hydroxylated wurtzite ZnO(0001) (5.6 bridging OH/nm²), reacted GaEt3 (split into C4H10Ga (on O) and C2H5 (on Zn)), coverage 0.92 per nm² by r2SCAN on r2SCAN+rVV10 geometries (remark: the slab has an unscreened polarization field; other products may be lower) -> E_vac(with adsorbate) − E_vac(without adsorbate) 1.44 eV